Compound	Symmetry	System	Functional	Remark	Calculated band gap [eV]	observed
ordered Hf0.5Zr0.5O2	Cmmm, orthorhombic	(001) in-plane biaxial strain of -1%	PBE0@PBE	-	6.48	-
NbTi2Al6	C222, orthorhombic	-	r2SCAN	-	0.00	-
W4N3	I4/mmm	-	revTPSS	-	0.00	-
PdNiGe2	Pmc21, orthorhombic	uniaxially strained by -2.25% along [010], zero transverse strain	PW91	-	0.00	-
ScCdInO4	R3m, rhombohedral	at 7.5 gigapascals	HSE06	-	2.86	-
sodium yttrium bromide	Fm-3m, cubic	-	HSE06@PBE	-	4.15	-
Cd3In2GeO8	Cm	-	HSE06@PBE	-	1.48	-
AgIn	Pm, monoclinic	(001) in-plane biaxial strain of +1.6%	r2SCAN	-	0.00	-
AgCuSnSe3	Cm, monoclinic	-0.75% uniaxial deformation along [100]	LDA	-	0.00	-
FeNbS4	P-6m2	no spin	PBE	-	0.00	-
NaSr2SiI	P4mm, tetragonal	-	HSE06	-	0.27	-
A-type lanthanum oxide	-	(0001) in-plane biaxial strain of +1.5%	r2SCANh+D4	-	4.91	unstrained La2O3 (P-3m1): band gap = 6.0 eV
Ba2S3	I41md, tetragonal	+1.5% uniaxial deformation along [001]	PBEsol	-	1.50	-
cubic perovskite KZnF3	Pm-3m	-2.4% uniaxial strain along [001], other dimensions held	GW (G0W0@PBE)	doubtful: the step to a band edge, which was taken from another method's bands, may not hold here	7.12	-
Ta4BC	I422, tetragonal	+6.75% shear deformation between [001] and [100]	PBE	-	0.00	-
aluminum tantalate	C2/m, monoclinic	-1.5% uniaxial deformation along [010]	HSE06@PBE	-	6.03	-